Calculated properties

Calculations on MgIn₂ZrN₄ (I-42m) with HSE12 yield a C13 of 122.6 GPa, a C33 of 184.4 GPa, a C44 of 79.84 GPa, a Poisson's ratio from the Hill-averaged bulk and shear moduli of 0.329, an aggregate compressional wave velocity V_P of 6.191 km/s and a S-wave velocity of the polycrystalline material of 3.124 km/s.
With GGA-PBEsol, we obtain for KSr₂SbO (P4/mmm) a C13 of 15.38 GPa, a C33 of 98.86 GPa, a C44 of 27.43 GPa, a Poisson's ratio from the Hill-averaged bulk and shear moduli of 0.205, an aggregate compressional wave velocity V_P of 4.490 km/s and a S-wave velocity of the polycrystalline material of 2.735 km/s.
With GGA-PBEsol, we obtain for FeCo₄Ge₃ (P4/mmm) a C13 of 142.1 GPa, a C33 of 248.4 GPa, a C44 of 44.93 GPa, a largest on-site spin moment of 2.824 μ_B and a Poisson's ratio from the Hill-averaged bulk and shear moduli of 0.401.
Calculations on CaSr2As2 (P-3m1) with LDA yield a C13 of 28.95 GPa, a C33 of 59.40 GPa, a C44 of 29.02 GPa, a Poisson's ratio from the Hill-averaged bulk and shear moduli of 0.317, an aggregate compressional wave velocity V_P of 4.027 km/s and a S-wave velocity of the polycrystalline material of 2.084 km/s.